DFT results

Calculations on Ge2 Si1 (I-4m2, #119) ((001)-plane biaxial strain: +2%, cell clamped out of plane) with r²SCAN (remark: without LO-TO splitting) yield a highest Γ-point phonon frequency of 392 cm⁻¹. With PBE, we obtain for Bi1 Ga1 Mn2 Pt2 (R3m, #160) (ferromagnetic (0001) planes stacked antiferromagnetically) a net magnetization of 0.03 μB per atom. Calculations on CsYAg8 (C2/m) with r²SCAN yield a near-Fermi-level density of states (DOS, window half-width ≈ 0.2 eV) of 0.343 states/eV per atom. With LDA, we obtain for Ir1 Pt1 S2 Te2 (Cm, #8) (under biaxial strain of +0.75% in the (001) plane) a near-Fermi-level density of states (DOS, window half-width ≈ 0.2 eV) of 0.284 states/eV per atom, an energy relative to the unstrained structure of 0.873 meV/atom and an average in-plane stress (tensile positive) of 0.879 GPa. With PBE, we obtain for O4 Si1 Sn1 (F-43m, #216) a theoretical density of 2.559 g/cm^3 and a mean nearest-neighbour distance of 1.671 angstrom. Calculations on alpha-Ga2O3 (R-3c) with PBE yield a formation enthalpy of -1.81 eV/atom. In the lab, Ga2O3 (β, C2/m) shows a formation enthalpy of -260.3 kcal/mol (298 K). Calculations on Al4 As4 In3 P3 (R3m, #160) (at 3 GPa) with PBE+D3(BJ) yield a cell volume per atom of 23.3 Å3/atom. With rev-vdW-DF2, we obtain for Sc2Ge2Te5 (P-3m1) (+6.75% shear strain between [1-100] and [0001]) an energy relative to the unstrained structure of 4.672 meV/atom and a shear stress of 0.434 GPa. Calculations on 1T-tantalum(IV) selenide (under biaxial strain of -1% in the (0001) plane) with PBEsol yield a near-Fermi-level density of states (DOS, window half-width ≈ 0.2 eV) of 0.490 states/eV per atom and an average Fermi velocity of 5.696 10⁵ m/s. Calculations on Ge1 O4 Ti1 (F-43m, #216) (under biaxial strain of -1.5% in the (001) plane) with PBE (remark: without LO-TO splitting) yield a highest Γ-point phonon frequency of 1005 cm⁻¹. Calculations on InGa3P4 (R3m) (+2.4% uniaxial strain along [1-100]) with PBE yield an electron band mass of 0.08 m_e. With r²SCAN, we obtain for LiMgGa2Ge2 (P3m1) a near-Fermi-level density of states (DOS, window half-width ≈ 0.2 eV) of 0.262 states/eV per atom.